DFT results

With hybrid DFT (HSE06), we obtain for Cs2Zn3Se4 in Ibam a volume of 29.5 Å³ per atom.
With DFT (r2SCAN), we obtain for cadmium zinc aluminum oxide (CdZnAl₄O₈) in #216 a net moment of 0.00 μB per atom.
With Boltzmann equation in PET-MAD, on a structure that the potential relaxed and DFT didn't, we obtain for Al₃MgN₅Si in #4 (temperature: 300) a share of the lattice thermal conductivity that is tunnelling between modes at 300 K by the Boltzmann equation in a learned potential of 0.77 %, a share of the heat-carrying phonons' scattering that is by four-phonon collisions at 300 K by the Boltzmann equation in a learned potential of 1.7 %, a free path beyond which half of the heat is carried at 300 K by the Boltzmann equation in a learned potential of 286.1 nm, a lattice thermal conductivity along a at 300 K by the Boltzmann equation in a learned potential of 93.58 W/(m K), a lattice thermal conductivity along b at 300 K by the Boltzmann equation in a learned potential of 105.21 W/(m K) and a lattice thermal conductivity along c at 300 K by the Boltzmann equation in a learned potential of 96.49 W/(m K).
With Boltzmann equation in r²SCAN+U, we obtain for magnesium vanadium oxide (Mg₃VO₄) in #65 (temperature: 300, grain: 20) (remark: without scattering by spins) a mean lattice thermal conductivity at 300 K by the Boltzmann equation in r2SCAN+U of 31.09 W/(m K), a lattice thermal conductivity in its worst direction at 300 K by the Boltzmann equation in r2SCAN+U of 27.68 W/(m K), a ratio of the best direction's lattice thermal conductivity to the worst's at 300 K by the Boltzmann equation in r2SCAN+U of 1.26 and a mean lattice thermal conductivity in r2SCAN+U at 300 K in grains of 20 nm of 10.8 W/(m K).
Calculations on the (110) surface of Cd7SiAs6 in P213 with r²SCAN+rVV10 yield an ionization potential of 4.85 eV.
Calculations on lithium aluminum boride (LiAlB₄) in #191 with DFT (r2SCAN) yield a density of 2.47 g/cm³, an energy above competing phases of 60 meV/atom, a cohesive energy of 5.13 eV/atom and a states at Fermi level of 0.19 per eV per atom.
Calculations on CdZnGe2As4 in I-4 with r²SCAN+rVV10 yield a volume of 23.6 Å³ per atom.
With DFT (r2SCAN), we obtain for LaMgN₄NbZn in #9 a volume of 14.5 Å³ per atom.
With Boltzmann transport in two models of scattering (r²SCAN's bands fitted to HSE06's, without spin-orbit coupling), we obtain for bismuth telluride (Bi₂Te₃) in #70 (temperature: 600, bands: hse06, doping: 19) a two-signed Seebeck coefficient at 600 K of -144 μV/K.
With DFT (r2SCAN), we obtain for Mg₂OS in #59 an energy of formation of -2.26 eV per atom.
With DFT (r2SCAN), we obtain for samarium tantalum oxide (SmTaO₄) in #36 a static permittivity of 41.4.
With hybrid DFT (HSE06), we obtain for AsKSTe in #9 a calculated band gap of 1.13 eV.